Calculated properties

According to DFT (PBEsol), Fe substituting for Ti (site 1 of 2) in CrTiHfN3 (Cm) (1 in 6) has a cell length a of 10.03 Å, a b-axis length of 3.056 Å, a c of 8.522 Å, an average distance from the dopant site to its 6 nearest neighbors of 2.161 Å and a volumetric strain based on volume per atom of 0.153 %.

At the DFT (r2SCAN) level, a neutral Rh-on-Ge antisite in Rh2Ga2Ge (P-3m1) (30-atom cell, from the pure elements) shows a defect formation energy of 1.31 eV.

At the DFT (r2SCAN) level, Se_I in BaTeI (C2/m) (1-in-10 replacement) shows a cell length a of 8.256 Å, a b-axis length of 16.44 Å, a c of 4.857 Å, an average distance from the dopant site to its 4 nearest neighbors of 3.158 Å and a volumetric strain based on volume per atom of -0.822 %.

According to DFT (r2SCAN), SrAu5Ga (I-4m2) has an E_form of -0.44 eV per atom.